Computed values

HfO2 in the polar orthorhombic Pca2_1 phase, (011) film at +3% biaxial strain, lowest unconstrained path found for polarization reversal in 32 formula units
functional: LDA
remark: not checked against measurements
barrier height for polarization switching: 20.4 meV per formula unit